Computed values

Compound, Symmetry, System, Method, Remark, Surface formation energy [J m⁻²]
tetragonal Mg3PtAu2 (110) surface, P4/mmm, 11.2 Å thick, DFT-HSE06, doubtful: it includes the strain energy of another functional's geometry, 1.00
tetragonal AgZn4 (001) surface, I4/mmm, 9.6 Å thick, DFT-r2SCAN, -, 1.17
orthorhombic YSO (110) surface, Cmce, 5.1 Å thick, MACE-MPA-0 (machine-learned potential), -, 0.97
orthorhombic BiInS3 (001) surface, Pnma, 6.5 Å thick, SG4, doubtful: it includes the strain energy of another functional's geometry, 0.10
monoclinic MgBi2O4 (010) surface, C2/m, 5.0 Å thick, DFT-r2SCAN, -, 1.05
monoclinic LuYO4 (010) surface, Cm, 3.6 Å thick, DFT-r2SCAN, -, 1.38
tetragonal LaIr2Ge2 (100) surface, P4/nmm, 4.3 Å thick, MACE-MPA-0 (machine-learned potential), -, 1.15
Ba2CdAsBi, Cmc21, "(110) surface, 13.7 Å film", DFT-HSE06, -, 0.60
Sr3Cu2Ge3, Cmcm, "(110) surface, 7.9 Å film", AM05, doubtful: it includes the strain energy of another functional's geometry, 1.02
orthorhombic Fe3Al2 (010) surface, Fdd2, 12.3 Å thick, SevenNet-0 (machine-learned potential), "doubtful: the cells may differ in a second way, such as a distortion that only some of them made, so their differences needn't come from the stated change", 2.09
monoclinic Al6AsSb5 (100) surface, C2, 19.3 Å thick, PBEsol+D3, doubtful: it includes the strain energy of another functional's geometry, 0.75
monoclinic Cu2HfSe3 (110) surface, C2/m, 3.7 Å thick, DFT-r2SCAN, -, 0.40
tetragonal YScN2 (001) surface, I41/amd, 7.0 Å thick, SevenNet-0 (machine-learned potential), -, 1.08
tetragonal ScRh2Si (100) surface, I4/mmm, 4.1 Å thick, DFT-PBEsol, -, 1.59
tetragonal Nb2Mo (001) surface, I4/mmm, 9.7 Å thick, DFT-r2SCAN, -, 2.69
triclinic Pd4Au7 (100) surface, P-1, 9.6 Å thick, SevenNet-l3i5 (machine-learned potential), -, 1.24
Fe2CoGe, F-43m, "(110) surface, 8.0 Å film", r2SCAN+rVV10, -, 2.18
tetragonal Ti4VGe3 (101) surface, I4/mcm, 11.1 Å thick, PET-OMAD-S (machine-learned potential), -, 1.99
monoclinic ordered CoSn0.5Ge0.5 (010) surface, P21/c, 9.4 Å thick, DFT-r2SCAN, -, 1.57
rhombohedral Pt3Te2 (10-10) surface, R32, 7.8 Å thick, DFT (LDA), doubtful: it includes the strain energy of another functional's geometry, 1.01
B19 VPt, Pmma, "(001) surface, 19.0 Å film", r2SCAN+SOC, doubtful: it includes the strain energy of another functional's geometry, 2.14
monoclinic In2Al (001) surface, C2/c, 13.3 Å thick, DFT-HSE06, doubtful: it includes the strain energy of another functional's geometry, 0.52
tetragonal La2Cr2CSi2 (100) surface, I4/mmm, 9.9 Å thick, SevenNet-0 (machine-learned potential), -, 0.86
Ti2GeSi3, Pmm2, "(110) surface, 9.0 Å film", r2SCAN+D3(BJ)+SOC, -, 1.83